First-principles data

PBE+U gives huntite-type Fe3YB4O12 (R32) a net magnetic moment of 0.25 μB/atom.
r2SCAN gives TaNbN2 (C2/m) (-0.8% uniaxial strain along [100]) a volume of 10.8 Å³/atom.
PBEsol predicts that Hf3TiO8 (Immm) (+2.25% biaxial strain in the (001) plane) has a calculated band gap of 2.43 eV.
PBE predicts that Al4NbTa (P2) has a volume of 16.9 Å³/atom.
Experimentally, BN (P63/mmc) has a band gap of 6.4 eV (hexagonal, approximate). LDA gives h-BN a calculated band gap of 3.40 eV.
PBE gives SnCu4MnEr (Pnma) a formation energy of -0.14 eV/atom.
PBEsol gives Ge-III (remark: doubtful: the k-points may have missed a band edge, or a crossing of bands) a calculated smallest direct gap of 0.437 eV.
PBE predicts that Ni2BaGeAs (C2/m) (uniaxial strain ∥ [010]: -2%) has a density of states within about 0.2 eV of the Fermi level of 0.709 states/eV per atom.